First-principles data

Calculations on the reaction O-H* + Ta(OEt)5 → O-Ta(OEt)4* + EtOH (first ligand exchange) on α-Al2O3(0001) hydroxylated to 15.3 bridging OH/nm² (1.37 nm² supercell) with r2SCAN+rVV10 (remark: crowded by its periodic images; charges from the smooth valence density) yield a Bader charge Q_B (reacting Ta, TS) of 2.98 e.